DFT results

compound; space group; system; theory; remark; result
otherwise clean Ge(001)-2×1 in which the first atom's dimer partner is one C atom; -; reaction H* + H* → H2(g) (recombinative desorption) at neighbouring atoms of two dimers in one row (Ge-H and Ge-H), 2.56 nm² supercell; HSE06-D3(BJ)//r2SCAN+rVV10; "not checked against measurements; a structure isn't fully relaxed; includes a rearrangement after desorption; its electronic state is in doubt"; desorption energy of the gaseous product -0.43 eV
single O vacancy in the near-interface region of an amorphous Al2O3/(-201)-oriented β-Ga2O3 structure; -; 0.7 Å into the amorphous Al2O3 from interface 2, total charge 0, reaction: the O vacancy + H2 → 2 H on its cations; r2SCAN meta-GGA; "one path at one site in one model; not checked against measurements"; "IS energy referenced to the separated reactants, neutral site and gas-phase H2 1.65 eV; apparent reaction barrier measured from the isolated neutral site and gaseous H2 1.90 eV; final-state energy on the reaction path, measured from the unreacted neutral site and isolated H2 0.11 eV"
Ru(0001) (clean surface); -; "reaction HfCp(NMe2)3 → C11H22HfN3* + H* (by C-H scission; HfCp(NMe2)3 = (cyclopentadienyl)tris(dimethylamido)hafnium) at a full inhibitor layer of N,N-dimethylaniline (bound by PhNMe2 → C8H10N* + ½ H2; 1.9 per nm²), less one molecule per cell,, 10 Pa gas pressure, 1.57 nm² cell"; transition-state theory on rev-vdW-DF2//r2SCAN+rVV10; "not checked against measurements; assumes that the H is carried off; with estimated vibrations"; "log10 of the site-normalized net reaction rate in s⁻¹ at 150 °C, with competing channels neglected 4.1; log10 of the site-normalized net reaction rate in s⁻¹ at 250 °C, with competing channels neglected 3.9; log10 of the site-normalized net reaction rate in s⁻¹ at 350 °C, with competing channels neglected 2.6"
gaseous Mo(NtBu)(NMe2)2; -; name: (tert-butylimido)bis(dimethylamido)molybdenum; binary-encounter-Bethe (BEB) theory on Hartree-Fock orbitals with an ωB97M-V threshold; "not checked against measurements; Hartree-Fock's electronic state may differ from DFT's; a ground state's spin is unsure"; "maximum total electron ionization cross section σ_max 33.9 Å²; electron kinetic energy at the ionisation cross-section peak (E_peak) 74 eV"
gallium nitride (GaN); -; Ge-N pair (Ge_Ga–N_i), charge 0, Cs symmetry, local vibrational mode: the 3rd highest of 5; RPBE at r2SCAN's lattice; -; harmonic vibrational frequency 835 cm^-1
amorphous oxide with a metal composition of In:Ga:Zn = 1:2:1; -; "O atom (bonded to 1 In and 2 Ga; 3.61 Å from the defect) at interstitial H (charge +1; as a hydroxyl; nearest metals Ga at 2.4 Å, Zn at 2.7 Å, In at 2.7 Å, Ga at 2.8 Å and In at 3.0 Å)"; r2SCAN meta-GGA; "not checked against measurements; a learned potential made the glass; without the cell's charged background, about 0.2 eV higher per unit of positive charge; with the core hole its sign may differ"; "O 1s BE shift (initial state only) vs. mean O BE of the defect-free film 0.59 eV; ΔEB(O 1s, initial state) with respect to the same site in the defect-free cell 0.21 eV"
amorphous In-Ga-Zn oxide (In:Ga:Zn = 2:1:3); -; "O atom (bonded to 2 In, 1 Ga and 1 Zn; to 1 In, 1 Ga and 2 Zn without the defect; 2.58 Å from the defect) at an O vacancy holding one H (charge +1; as H on metal; the missing O was bonded to 2 In and 2 Zn; nearest metals In at 1.9 Å, Zn at 1.9 Å, In at 2.4 Å, Zn at 2.4 Å and Zn at 3.7 Å)"; LAK on r2SCAN geometries; "such values missed their lab check; a learned potential made the glass; the sign means little, as η is near 1"; ¹⁷O C_Q -3.47 MHz
the reaction NH2* → NH* + H* on Al/Sc-terminated Al3Sc(111); -; -; rev-vdW-DF2; not checked against measurements; ΔEr (each adsorbed species calculated separately) -0.59 eV
short-circuited Ru(0001)/Hf0.5Zr0.5O2(001)/Ru(0001) capacitor with a polar Pca2_1 film; -; 8 cation planes thick, ordered alloy, hcp Ru strained to fit the film, abrupt single-domain model, polarization counted from cubic fluorite, at the interface that the polarization points toward; r2SCAN+rVV10; "not checked against measurements; the electrode is strained by up to 5.9%"; "number of contacts per unit area between film Hf and electrode Ru atoms 15.1 per nm²; minimum d(Hf–Ru) across the interface (film Hf, electrode Ru) 2.77 Å; mean interfacial bond length between film Hf and electrode Ru 3.17 Å"
cubic Y2O3; Ia-3; Ru in an interstitial position; DD-RSH-CAM; "a lower state may be missing; less sure for a partly filled d or f shell; the carriers may be the host's own; a charge may not be stable; the host's gap may be too wide; this method missed its lab check"; "(+4/+3) level relative to the valence band maximum 1.58 eV; (+4/+3) level's depth below the conduction band minimum 5.50 eV"
BN; F-43m; W on B's site, neutral, 1 unpaired electron, 1e20 defects/cm³; HSE06 (partly with r2SCAN force constants) + T-matrix and Boltzmann transport; "the same calculation in r2SCAN missed its lab check; leaves out scattering by the defect's spin or reorientation; from a small supercell, whose images affect the defect strongly; the force constants are rough"; "LTC at 300 K with the defect modelled solely by its mass difference ΔM 333 W m-1 K-1; lattice thermal conductivity at 300 K with defect scattering from force-constant changes only 329 W m-1 K-1"
amorphous oxide with a metal composition of In:Ga:Zn = 2:3:1; -; In atom (bonded to 5 O at 2.13 to 2.18 Å), undefected host, quenched structure no. 1; LAK on r2SCAN geometries; "such values missed their lab check, which had only other elements; a learned potential made the glass"; C_Q(¹¹⁵In) -149 MHz
amorphous InGaZnO4 (cooled at 270 K/ps); -; Zn atom (bonded to 4 O at 1.94 to 2.14 Å), defect-free, quenched sample 3; LAK on r2SCAN geometries; "such values missed their lab check; a learned potential made the glass"; C_Q (e²qQ/h) of ⁶⁷Zn 16.7 MHz
the gas-phase reaction Hf(OtBu)4 → Hf(OH)(OtBu)3 + Me2C=CH2; -; -; ωB97M-V//PBE0-D3(BJ); not checked against measurements; "one-step activation enthalpy at 298 K 251.5 kJ/mol; activation Gibbs energy ΔG‡ at 298 K and 1 bar for a single step 258 kJ/mol; activation Gibbs energy ΔG‡ at 500 K and 1 bar for a single step 261 kJ/mol; activation Gibbs energy ΔG‡ at 700 K and 1 bar for a single step 265 kJ/mol"
gaseous Ni(CO)2(N2); -; name: dicarbonyl(dinitrogen)nickel; binary-encounter-Bethe (BEB) theory on Hartree-Fock orbitals with an ωB97M-V threshold; "not checked against measurements; its ionization threshold is unsure; Hartree-Fock's electronic state may differ from DFT's"; "maximum total electron ionization cross section σ_max 10.9 Å²; electron kinetic energy at the ionisation cross-section peak (E_peak) 110 eV"
dissociation step *cyclo[CH(SiI3)CHCHCHCH] → *C5H5 + *SiI3 on TiSi(210) (Si-terminated, axes b < c < a); -; -; harmonic transition-state theory on rev-vdW-DF2; "this method missed its lab check on barriers; an adsorbate has partly split; close to its periodic image, so may depend on the cell's size; a lower minimum than the products' lies just after the saddle"; log10 kb (s⁻¹ per site, unit coverages) at 300 °C -3.4
amorphous oxide with a metal composition of In:Ga:Zn = 5:1:6; -; "O atom (bonded to 1 In and 3 Zn; 3.68 Å from the defect) at interstitial H (charge -1; as a hydroxyl; nearest metals Zn at 2.4 Å, Zn at 2.5 Å, In at 2.6 Å, In at 2.6 Å and In at 3.1 Å)"; LAK on r2SCAN geometries; "such values missed their lab check; a learned potential made the glass; it may ionize in a larger cell; metals trap two of the electrons, and in HSE06 such forms are almost never as stable as charge +1; includes a lasting rearrangement of the glass"; ¹⁷O C_Q 2.49 MHz
one Ta atom on free-standing monolayer InSe with one Se vacancy in the upper face; -; -; RPBE on r2SCAN+rVV10 geometries; "not checked against measurements; may not be converged; a trap on the path costs more to leave; from below, a trap on the path costs more to leave"; "Ea for penetration of the sheet from above, from the landing site 0.51 eV; bottom-to-top penetration barrier (Eb) from the as-landed adsorbed state 0.99 eV"
transition state of the gas-phase silylation SiHCl3 + SiHCl3 → Si2Cl6 + H2; -; singlet PES; ωB97X-D3(BJ); -; "magnitude of the imaginary vibrational frequency 1318 cm^-1; bond length d_Si–H of the additional bond between the two reacting species 1.59 Å; Mayer bond order of the extra silicon–hydrogen bond connecting the two reactant fragments 0.37; Hirshfeld charge of the first reactant fragment 0.08 e"
an extra Ca atom in amorphous sp²-bonded BN; -; mean over cells' lowest sites; r2SCAN+rVV10 on r2SCAN geometries; "not checked against measurements; the glass is a bond-switching model; the guest binds to a flaw of the glass in some cells; a charge between them is left out, as it didn't stay on the guest"; (+2/0) level relative to the valence band maximum 0.87 eV
zinc blende AlN with compensating vacancies on 2.08% of the cation sites and compensating vacancies on 2.08% of the N sites; -; stress-free, Al47N47 cell; r2SCAN+rVV10; -; volume per cation 20.95 Å³
bare (100)-oriented Ge surface reconstructed into a p(2×2) pattern of tilted dimers; -; reaction SiH3Me → SiH2Me* + H* (SiH3Me = methylsilane), 10 Pa gas pressure, 1.28 nm² cell; transition-state theory on r2SCAN+rVV10; "this method missed its lab check on sticking probabilities; a lower path may exist"; "Ea(from adsorbed state, 250 °C) in the Arrhenius rate law 0.58 eV; log10 of the attempt frequency for reaction from the adsorbed state in s⁻¹ at 250 °C 12.3; common logarithm of the forward reaction rate coefficient (per second, from the adsorbed state) at 250 °C 6.8; log10(k_rev/s⁻¹) at 250 °C -3.6; lg(rf / s⁻¹) per site, reverse reaction excluded, T = 250 °C 0.1"
gaseous GaCl(NEt2)⁺; -; singlet, cation of: chloro(diethylamido)gallium; ωB97X-D3(BJ); the ion is at best metastable; "Ga–Cl distance 2.038 Å; Ga–N distance 1.753 Å; Cl–Ga–N valence angle 180 degrees"
gaseous pyridazine; -; -; B2GP-PLYP-D3(BJ)//ωB97X-D3(BJ); "more diffuse functions might bind the anion more; the ion is at best metastable; a dipole-bound anion wouldn't show in this basis"; electron affinity (adiabatic) -0.13 eV
Dy-doped layered hexagonal AlN (16.7% of cation sites, layers held flat); -; fully relaxed, single Al40Dy8N48 SQS; r2SCAN+rVV10; -; "average Bader charge per Al atom 2.51 e; average Bader charge per Dy atom 1.87 e; average Bader charge per N atom -2.40 e"
gas-phase abstraction reaction of RuCl4 with SiH3 to give RuCl3 and SiH3Cl; -; -; ωB97M-V//ωB97X-D3(BJ); "this method missed its lab check on activation energies; a ground state's spin is unsure"; Δ‡H at 298 K (quartet path, vs. separated reactants) -204.1 kJ/mol
gaseous RhClBr⁻; -; triplet, anion of: bromochlororhodium; r2SCAN-D4//ωB97X-D3(BJ); the singlet is spin-contaminated, so the true gap is probably about twice this; Eel(S = 0) − Eel(S = 1) 0.52 eV
the gas-phase reaction WO2I → WOI + O; -; -; ωB97M(2)//PBE0-D3(BJ); not checked against measurements; reaction enthalpy at 298 K 694.4 kJ/mol
4H-SiC(0001), with one OH on each top Si atom; -; (dimethylamino)trimethylsilane adsorbed, 0.98 nm² cell; r2SCAN+rVV10; on the hexagonally stacked one of this polytype's two terraces; "d_min(N_molecule–H_surface) 2.00 Å; sum of the Bader net atomic charges over the adsorbed molecule 0.05 e"
Dy-doped layered hexagonal AlN (4.17% of cation sites, layers held flat); -; fully relaxed, single Al46Dy2N48 SQS; HSE06 on r2SCAN+rVV10 geometries; "not checked against measurements; 4f levels left out"; "valence band offset relative to the wurtzite phase (anion-aligned) 1.21 eV; CBO with respect to the wurtzite phase (anion-aligned, positive if higher than in wurtzite) 0.25 eV"
germanium dangling bond back-bonded to three germanium atoms near the interface of GeO2 with Ge(001) (model #2); -; located in Ge, interface 2 at a distance of 0.0 Å; HSE06 hybrid DFT; "one site in one model; shallow levels aren't counted"; "thermodynamically stable charge state with the Fermi level at the Ge valence band maximum 0.00 e; q at EF = E_CBM of Ge -1 e"
Cu(111) (clean surface); -; inhibitor layer of benzotriazole (bound by benzotriazole → C6H4N3* + ½ H2), surface cell area 1.48 nm²; optB88-vdW//r2SCAN+rVV10; r2SCAN+rVV10 missed its lab check on layers' densities and losses; saturation density of molecules, until sites are exhausted or further molecules bind over 0.7 eV more weakly than the first 4.7 molecules per nm²